DFT results

At the r2SCAN+rVV10 level, Bi4 Pb1 S7 [No. 8] shows a V/N of 26 Å³ per atom.
According to RPBE, Sc6Zr2O [C2/m] (compare: mixture) has a RPBE equilibrium volume of 22.12 Å³ per atom, an E_form (GGA-RPBE) of -0.569 eV per atom and a highest RPBE on-site magnetic moment of 0.00 μ_B.
According to r2SCAN+rVV10, the (101) surface of BaLaZnTe3 [Pnma] has an E_vac − EF of 3.7 eV.
According to r²SCAN, Mn2 Pd3 [No. 12] has a modulus of elasticity in shear of 59 GPa and a modulus of elasticity of 154 GPa.
At the r2SCAN+rVV10 level, F8 Mn1 Na2 [No. 62] (remark: the magnetic order is undecided) shows a largest local moment of 1.33 μ_B, a magnetisation μ0M of 0.10 T and a magnetic energy difference ΔE = E_other − EFM (lowest-energy other order) of 0.0 meV per magnetic atom.
According to r²SCAN, the (100) face of Al1 O5 Sr1 Ta1 [No. 15] has a surface formation energy of 1.1 J/m^2.
At the a fit to the RPA's screening (on r2SCAN's bands) level, ordered Cd0.2Zn0.8Se0.8S0.2 [No. 44] shows a reciprocal screening length of 1.21 Å⁻¹.
According to r²SCAN, AgSc5S8 [C2/m] has a net magnetic moment μ of 0.0 μB per atom.